Task: estimate the HSE06 hybrid DFT result for Te on Si's site next to a vacancy of Si in diamond cubic Si (Fd-3m) (charge -1, spin 1/2, about Cs symmetry, nucleus: Si with 4 Si at 2.36 to 2.41 Å, 2.41 Å from the atom with the most spin, mean of 2 alike).
Answer: spin density integrated over the atom's Voronoi cell 0.056 electrons, atomic s spin population ρ_s (PAW sphere) 0.005 electrons, spin-up minus spin-down p occupation in the atom's PAW sphere 0.015 electrons and d-projected spin magnetization within the atom's PAW sphere 0.003 electrons

Q: What does r2SCAN on HSE06 geometries give for a Cr atom occupying a Hf lattice site (Cr_Hf) in monoclinic hafnium oxide (No. 14) (charge -1, spin 3/2, about C1 symmetry, nucleus: Cr with 6 O at 1.92 to 2.23 Å, part of the defect and with the most spin)?
A: The spin density integrated over the atom's Voronoi cell is 2.848 electrons.

Q: What does r2SCAN on HSE06 geometries give for the vacancy–vacancy complex (V_O–V_O) in hexagonal lanthanum oxide (charge -3, spin 3/2, on the O site with 4 La at a mean 2.39 Å and the O site with 4 La at a mean 2.39 Å, about C2h symmetry, nucleus: O with 4 La at 2.33 to 2.44 Å, 4.6 Å from the atom with the most spin, mean of 4 alike) (remark: the ground state is unsure)?
A: The spin density integrated over the atom's Voronoi cell is 0.039 electrons.

Task: estimate the HSE06 hybrid DFT result for the Sn–C complex (Sn_Si–C_Si) in quartz (silica) (No. 154) (charge +1, spin 1/2, about C1 symmetry, nucleus: Si with 4 O at 1.60 to 1.67 Å, 1.67 Å from the atom with the most spin).
Answer: spin density integrated over the atom's Voronoi cell -0.004 electrons, atomic s spin population ρ_s (PAW sphere) -0.004 electrons, spin-up minus spin-down p occupation in the atom's PAW sphere -0.009 electrons and d-projected spin magnetization within the atom's PAW sphere 0.003 electrons

Q: What does PBEsol on HSE06 geometries give for P on Si's site next to a vacancy of Si in 4H-SiC (P63mc) (4H polytype, charge -1, spin 1, on the hexagonal site of Si and the quasi-cubic site of Si, about Cs symmetry, nucleus: P with 4 C at 1.69 to 1.86 Å, part of the defect, 3.73 Å from the atom with the most spin)?
A: The spin density integrated over the atom's Voronoi cell is 0.000 electrons.

Q: What does HSE06 hybrid DFT give for N on As's site next to a vacancy of As in zinc-blende GaAs (F-43m) (charge 0, spin 1/2, about C1 symmetry, nucleus: Ga with 3 As at 2.49 to 2.60 Å and 1 Ga at 2.90 Å, 4.12 Å from the atom with the most spin) (remark: this charge is never the stable one)?
A: The spin density integrated over the atom's Voronoi cell is 0.042 electrons, the atomic s spin population ρ_s (PAW sphere) is 0.019 electrons, the spin-up minus spin-down p occupation in the atom's PAW sphere is 0.016 electrons and the d-projected spin magnetization within the atom's PAW sphere is 0.001 electrons.

Q: What does DD-PBE0 on HSE06 geometries give for the O–vacancy complex (O_i–V_Ge) in germanium (at the measured lattice, charge -1, spin 1/2, about Cs symmetry, nucleus: Ge with 3 Ge at 2.46 to 2.55 Å, with the most spin) (remark: probably depends on the cell's size; sensitive to the k-mesh)?
A: The spin density integrated over the atom's Voronoi cell is 0.161 electrons.

Task: estimate the r2SCAN on HSE06 geometries result for the vacancy–Si complex (V_In–Si_Ga) in IGZO (No. 10) (Ga and Zn ordered in rows, charge -1, spin 1/2, on the In site with 6 O at a mean 2.19 Å, about C1 symmetry, nucleus: Ga with 5 O at 1.87 to 2.15 Å, 4.79 Å from the atom with the most spin).
Answer: spin density integrated over the atom's Voronoi cell 0.000 electrons

Task: estimate the HSE06 hybrid DFT result for a Fe atom occupying a Si lattice site (Fe_Si) in β-silicon nitride (No. 176) (charge 0, spin 2, about Cs symmetry, nucleus: Fe with 4 N at 1.81 to 1.86 Å, part of the defect and with the most spin) (remark: the ground state is unsure).
Answer: spin density integrated over the atom's Voronoi cell 3.510 electrons, atomic s spin population ρ_s (PAW sphere) 0.016 electrons, spin-up minus spin-down p occupation in the atom's PAW sphere 0.077 electrons and d-projected spin magnetization within the atom's PAW sphere 3.350 electrons

Q: What does r2SCAN on HSE06 geometries give for P on Ge's site next to a vacancy of Si in zinc-blende SiGe (F-43m) (an ordered alloy, charge -1, spin 1, about C3v symmetry, nucleus: Si with 4 Ge at 2.40 to 2.41 Å, 2.41 Å from the atom with the most spin, mean of 3 alike) (remark: the ground state is unsure)?
A: The spin density integrated over the atom's Voronoi cell is 0.026 electrons.

Task: estimate the r2SCAN on HSE06 geometries result for a substitutional O atom (O_C) in diamond (carbon) (charge +1, spin 1/2, about C3v symmetry, nucleus: C with 4 C at 1.53 to 1.54 Å, 3.71 Å from the atom with the most spin, mean of 3 alike).
Answer: spin density integrated over the atom's Voronoi cell 0.011 electrons

Task: estimate the DD-PBE0 on HSE06 geometries result for the vacancy–vacancy complex (V_O–V_O) in disilicon dinitride oxide (No. 36) (charge -1, spin 1/2, about Cs symmetry, nucleus: Si with 3 N at 1.76 to 1.80 Å and 1 Si at 2.44 Å, 2.85 Å from the atom with the most spin, mean of 2 alike).
Answer: spin density integrated over the atom's Voronoi cell 0.152 electrons

Task: estimate the DD-PBE0 on HSE06 geometries result for the vacancy–F complex (V_O–F_O) in ordered Hf0.5Zr0.5O2 (No. 7) (polar orthorhombic phase, Hf and Zr in alternate (001) planes, charge 0, spin 1/2, on the O site with 2 Hf and 1 Zr at a mean 2.11 Å and the O site with 2 Hf and 2 Zr at a mean 2.19 Å, about C1 symmetry, nucleus: Hf with 6 O at 2.07 to 2.38 Å, 3.27 Å from the atom with the most spin).
Answer: spin density integrated over the atom's Voronoi cell 0.141 electrons

Q: What does DD-PBE0 on HSE06 geometries give for H in an interstitial position (H_i) in bixbyite yttrium oxide (charge 0, spin 1/2, about C3 symmetry, nucleus: Y with 6 O at 2.25 to 2.33 Å, 4.43 Å from the atom with the most spin, mean of 3 alike) (remark: this charge is never the stable one)?
A: The spin density integrated over the atom's Voronoi cell is 0.001 electrons.